Simulation summary

## Pca2_1 ZrO2(001) ferroelectric capacitor with Si-terminated WSi2(001) electrodes under short-circuit boundary conditions, 8 cation planes thick, tetragonal WSi2 strained to fit the film, abrupt single-domain model, polarization counted from cubic fluorite, polarized from bottom to top, with one O moved from the film's outermost layer into the electrode at the top interface, one per 53 Å², neutral cell, planes counted from the interface that the polarization points away from
r²SCAN+rVV10 results
remark: not checked against measurements
shift of the local bands in cation layer 7 caused by the defect, measured from the Fermi energy: -0.67 eV
shift of the local bands in cation layer 8 caused by the defect, measured from the Fermi energy: -0.36 eV

## NiSi2/AlN/NiSi2 stack in short circuit ((0001)-oriented wurtzite film, Ni-terminated (001) electrodes), 8 cation planes thick, fluorite-type NiSi2 strained to fit the film, abrupt single-domain model, polarized from bottom to top, with one N vacancy in the outermost layer at the top interface, one per 75 Å², neutral cell, planes counted from the interface that the polarization points away from
r²SCAN+rVV10 results
remark: not checked against measurements; an electrode reconstructed
shift of the local bands in cation layer 7 caused by the defect, measured from the Fermi energy: -0.33 eV
shift of the local bands in cation layer 8 caused by the defect, measured from the Fermi energy: -0.12 eV

## ferroelectric Pca2_1 HfO2(001) film sandwiched between Mo(110) electrodes under short-circuit conditions, 8 cation planes thick, bcc Mo strained to fit the film, abrupt single-domain model, polarization counted from cubic fluorite, polarized from bottom to top, with one O moved from the film's outermost layer into the electrode at the top interface, one per 79 Å², neutral cell, planes counted from the interface that the polarization points away from
r²SCAN+rVV10 results
remark: not checked against measurements
shift of the local bands in cation layer 7 caused by the defect, measured from the Fermi energy: -0.36 eV
shift of the local bands in cation layer 8 caused by the defect, measured from the Fermi energy: -0.15 eV

## ferroelectric Pca2_1 Hf0.5Zr0.5O2(001) film sandwiched between Au(111) electrodes under short-circuit conditions, 8 cation planes thick, ordered alloy, fcc Au strained to fit the film, abrupt single-domain model, polarization counted from cubic fluorite, polarized from bottom to top, with one O moved from the film's outermost layer into the electrode at the top interface, one per 79 Å², neutral cell, planes counted from the interface that the polarization points away from
r²SCAN+rVV10 results
remark: not checked against measurements; an electrode reconstructed; the defect may be spread over several sites
shift of the local bands in cation layer 7 caused by the defect, measured from the Fermi energy: -0.35 eV
shift of the local bands in cation layer 8 caused by the defect, measured from the Fermi energy: -0.29 eV

## ferroelectric Pca2_1 Hf0.5Zr0.5O2(001) film sandwiched between W(110) electrodes under short-circuit conditions, 8 cation planes thick, ordered alloy, bcc W strained to fit the film, abrupt single-domain model, polarization counted from cubic fluorite, polarized from bottom to top, with one O moved from the film's outermost layer into the electrode at the bottom interface, one per 79 Å², neutral cell, planes counted from the interface that the polarization points away from
r²SCAN+rVV10 results
remark: not checked against measurements
shift of the local bands in cation layer 7 caused by the defect, measured from the Fermi energy: 0.00 eV

## RuAl(110)/w-AlN(0001)/RuAl(110) heterostructure under short-circuit boundary conditions, 8 cation planes thick, CsCl-type RuAl strained to fit the film, abrupt single-domain model, polarized from bottom to top, with one N vacancy in the outermost layer at the bottom interface, one per 83 Å², neutral cell, planes counted from the interface that the polarization points away from
r²SCAN+rVV10 results
remark: not checked against measurements; the electrode is strained by up to 6.2%; an electrode reconstructed
shift of the local bands in cation layer 7 caused by the defect, measured from the Fermi energy: 0.07 eV
shift of the local bands in cation layer 8 caused by the defect, measured from the Fermi energy: 0.03 eV

## short-circuited HfN(111)/Hf0.5Zr0.5O2(001)/HfN(111) capacitor with a polar Pca2_1 film and Hf-terminated electrodes, 8 cation planes thick, ordered alloy, rock-salt HfN strained to fit the film, abrupt single-domain model, polarization counted from cubic fluorite, polarized from bottom to top, with one O moved from the film's outermost layer into the electrode at the bottom interface, one per 79 Å², neutral cell, planes counted from the interface that the polarization points away from
r²SCAN+rVV10 results
remark: not checked against measurements; the electrode is strained by up to 5.3%; the film became distorted at an interface
shift of the local bands in cation layer 7 caused by the defect, measured from the Fermi energy: -0.01 eV
shift of the local bands in cation layer 8 caused by the defect, measured from the Fermi energy: -0.01 eV